Computed values

crystal & symmetry & case & method & remark & result \\
\hline
L12 TaCo$_3$ & - & under uniaxial strain of -3% in the [111] direction & LAK & - & N(E) within ~0.2 eV of E$_F$ 0.589 states/eV per atom; Fermi-surface average of v$_F$ 3.146 10⁵ m/s \\
Cd4SnS3Te2 & R3m & - & HSE06 hybrid DFT & doubtful: it includes the strain energy of another functional's geometry & formation energy per atom -0.4 eV/atom \\
CrCu$_3$ & Pmmn & - & TM & not the ground state & magnetic moment 0.9 Bohr magnetons per atom \\
CaHfN$_2$ & I4$_1$/amd & - & r2SCAN meta-GGA & - & strong-absorption onset (α = 10 μm⁻¹) 2.173 eV; reflectivity at 589 nm 28.30 %; refractive index at a wavelength of 589 nm 3.222; k (589 nm) 0.386; refractive index at a wavelength of 193 nm 2.431; k (193 nm) 1.924 \\
Ga$_2$Al$_4$N$_5$As & Cm & - & r2SCAN meta-GGA & - & N(E) within ~0.4 eV of E$_F$ 0.030 states/eV per atom \\
Ba4Sn3Ge9 & Cm & +1.6% uniaxial strain along [001] & r2SCAN meta-GGA & - & lattice constant a 11.58 angstrom; lattice parameter b 11.32 angstrom; c-axis lattice parameter 8.741 angstrom; mass per unit volume 6.025 g/cc; mean nearest-neighbour distance 2.825 angstrom; minimum first-shell distance around Ba 3.375 angstrom \\
CaMg$_5$AlGa & C2/c & - & HSE06 hybrid DFT & - & formation energy per atom -0.1 eV/atom \\
Ti$_2$Ag$_5$ & R-3m & - & r2SCAN meta-GGA & - & mass per unit volume 8.694 g/cc; mean nearest-neighbour distance 2.855 angstrom; lattice constant a 2.929 angstrom; c-axis lattice parameter 48.99 angstrom; mean bond length between the Ag site and its 12 nearest neighbours 2.916 angstrom \\
RbKH$_2$I$_4$ & I422 & I422 configuration, 33% heteroatomic pairs & HSE06 hybrid DFT & - & mass per unit volume 3.478 g/cc; mean nearest-neighbour distance 2.378 angstrom; lattice constant a 8.156 angstrom; c-axis lattice parameter 27.31 angstrom \\
CaAuHg$_3$ & I4mm & - & DFT-LDA & - & computed band gap 0.0 eV \\
Pt$_2$PdNiSi$_4$ & Pm & - & DFT-LDA & doubtful: it includes the strain energy of another functional's geometry & formation energy per atom -0.7 eV/atom \\
Mg$_2$HfZrSb$_4$ & P2/m & - & DFT (PBEsol) & - & formation energy per atom -0.4 eV/atom \\
Mn$_2$GeCl$_6$ & C2/m & - & HISS & - & computed band gap 4.6 eV \\
FeNb$_2$TeS$_5$ & Cm & - & DFT-LDA & - & magnetic moment 0.2 Bohr magnetons per atom \\
Li2MgNi3H9 & P-3m1 & +3% biaxial strain in the (0001) plane & N12-SX & - & computed band gap 0.0 eV \\
Sc$_2$InTe & R3m & - & DFT (PBEsol) & - & computed band gap 0.0 eV \\